Computed values

We ran PBEsol on rescaled r2SCAN geometries on N trapped at a vacancy of Si in VSi2 in P6222 (N next to 1 Si and 3 V) (remark: not checked against measurements) and found that its Eb of interstitial N to the vacancy (no ZPE, Eb > 0 for attraction) is 1.55 eV and its energy released when the vacancy captures an interstitial N atom (positive if exothermic, with r²SCAN zero-point correction) is 1.58 eV. When Ru on Bi's site in Aurivillius-phase SrBi2Ta2O9 in Cmc21 (with the pure elements as reservoirs) is calculated with HSE06 (remark: a hybrid suits this metal reservoir poorly; not checked against measurements), the E_form at the VBM (q = 0) is 2.18 eV and the E_form at the VBM (q = -1) is 5.16 eV. When Ni_Si in sinoite (Si2N2O) (charge -2, spin 1, about C1 symmetry, nucleus: O with 1 Si at 1.57 Å and 1 Ni at 1.88 Å, 1.88 Å from the atom with the most spin) is calculated with HSE06, the smallest-magnitude principal value of the ¹⁷O hyperfine tensor is -11.0 MHz, the intermediate-magnitude principal value of the ¹⁷O hyperfine tensor is -14.6 MHz, the ¹⁷O principal hyperfine coupling constant (largest in magnitude) is -20.0 MHz and the core-polarization contribution to the ¹⁷O isotropic hyperfine coupling constant is 2.70 MHz. We ran HSE06 on r2SCAN geometries on an O atom (bonded to 1 In and 2 Ga; 2.74 Å from the defect) at interstitial H (charge -1; as H on metal; nearest metals Ga at 1.8 Å, In at 1.9 Å, Ga at 2.5 Å, Ga at 2.9 Å and Ga at 3.1 Å) in amorphous In-Ga oxide (In:Ga = 2:1) (remark: such values missed their lab check; a learned potential made the glass; usually not the lowest form at this charge) and found that its C_Q (e²qQ/h) of ¹⁷O is -5.28 MHz. We ran PBE0-D3(BJ)//ωB97X-D3(BJ) on the gas-phase proton-transfer reaction MoCl5 + PH3 → Mo(PH2)Cl4 + HCl (remark: the same calculation in ωB97M-V missed its lab check on activation energies) and found that its enthalpic barrier at 298 K from infinitely separated reactants along the doublet reaction path is 37.6 kJ/mol. When CH3CHOH coadsorbed with EtCp on Ir(111) (EtCp preadsorbed at 1.9 nm⁻²) (supercell area of 1.61 nm²) is calculated with rev-vdW-DF2, the d_min(C–Ir), adsorbate C to surface Ir is 2.10 Å, the d(C–H) in the adsorbate is 1.10 Å, the C–C bond distance in the adsorbate is 1.52 Å, the d(C–O) in the adsorbate is 1.48 Å and the d(O–H) in the adsorbate is 0.99 Å. When the La_Hf-Ta_Hf complex in orthorhombic HfO2 in #29 (charge +1, spin 1/2, about C1 symmetry, nucleus: Ta with 7 O at 1.93 to 2.24 Å, part of the defect, 5.1 Å from the atom with the most spin) is calculated with DD-PBE0 on HSE06 geometries (remark: transition-metal guests' couplings missed their lab check; a lower, rearranged state exists; the electron may be partly the host's own; the isotropic part lacks core polarization), the dipolar hyperfine coupling constant of ¹⁸¹Ta (T in A∥ = a_iso + 2T) is 0.14 MHz. When the band of the symmetric C-H stretch of CH3 bonded to Si (3 modes per cell) at the reacting site after the step Ge-H* + SiMe3(NMe2) → Ge-SiMe3* + HNMe2 on Ge(111) with 100% of its topmost atoms present as Ge–H (one H each) (1.2 nm² surface cell) is calculated with rev-vdW-DF2 (remark: the product may have lower forms), the mean bond length ⟨r⟩ of the stretching bonds is 1.103 Å. We ran HSE06-D3(BJ)//r2SCAN+rVV10 on the reaction As2(g) → As2* (adsorption of a growth species) on clean β2(2×4)-reconstructed InAs(001) (2.96 nm² supercell) (remark: not checked against measurements) and found that its ΔE_ads (negative when energetically favorable) is -1.62 eV. We ran DD-r2SCAN on Mn_Hf in zircon-type HfSiO4 (spin magnetic moments of 3 and 4 μB in charge states 0 and -1, respectively) and found that its mass-weighted atomic displacement between the relaxed 0 and -1 charge states is 2.62 amu^½ Å and its largest atomic displacement between the 0 and -1 charge states is 0.24 Å. We ran r2SCAN+rVV10 on the reaction N-H* + N-Ga(NH2)2* → (N)2Ga(NH2)* + NH3 (condensation; following N-H* + GaMe3 → N-GaMe2* + CH4 and then N-GaMe2* + NH3 → N-GaMe(NH2)* + CH4 and then N-GaMe(NH2)* + NH3 → N-Ga(NH2)2* + CH4; the grafted Ga is bonded to one N and one NH2 of the surface) on β-Si3N4(0001) functionalized with 6.0 NH2 and 6.0 NH per square nanometer (cell area 1.50 nm²) (remark: the saddle covers only part of the step; so low a frequency is only rough) and found that its saddle-point imaginary-mode frequency (lower bound) is 165 cm⁻¹. We ran r2SCAN on Y substituting for Al at a c-type threading screw dislocation (TSD) in hexagonal AlN in #186 (b = [0001], line direction [0001], lowest-energy core found, one defect every 10.0 Å along the line) and found that its shortest interatomic distance from Y in the bulk crystal (charge state 0) is 2.16 Å, its Löwdin atomic charge on Y in the bulk (q = 0) is 1.02 e and its relaxation volume Ω_rel in the bulk for charge state 0 is 12.7 Å³. When the splitting of adsorbed SiBr2I2 into adsorbed SiBrI2 and one bromine adatom on the silicon-terminated (210) face of HfSi (axis lengths b < c < a) is calculated with RPBE//rev-vdW-DF2 (remark: it probably has a faster way to split), the transition-state energy referenced to the vapor-phase reactant is -1.06 eV. When the transition state of the gas-phase protolysis Al(C2H5)Cl2 + HCl → AlCl3 + C2H6 (singlet path) is calculated with ωB97X-D3(BJ), the absolute value of the imaginary frequency is 832 cm⁻¹ and the sum of Hirshfeld charges on the atoms of the first reactant is -0.09 e. We ran HSE06 on r2SCAN geometries on an H atom (of a hydroxyl; nearest O at 1.018 and 1.54 Å; its O has Ga at 1.89 Å (which has 4 O), Zn at 2.03 Å (4 O), Zn at 2.13 Å (5 O)) at interstitial H (charge +1; as a hydroxyl; nearest metals Ga at 2.2 Å, Zn at 2.4 Å, Zn at 2.4 Å, Zn at 2.5 Å and In at 2.7 Å) in amorphous InGaZnO4 (cooled at 3 K/ps) (remark: such values missed their lab check, which had only other elements; a learned potential made the glass) and found that its ²H C_Q is 0.150 MHz and its quadrupolar asymmetry is 0.12. We ran r2SCAN on vacancy-mediated migration of lithium in orthorhombic TiSi in #62 (replacing silicon, paired with a silicon vacancy, with b < c < a) (remark: not checked against measurements; activation energies built on it missed their lab check) and found that its energy barrier for migration parallel to [010] is 2.47 eV, its upper bound on the migration barrier within the (001) plane is 2.92 eV, its Em (3D), upper bound is 3.07 eV and its highest transition-state energy among the impurity hops, referenced to the ground-state impurity–vacancy complex is 2.47 eV.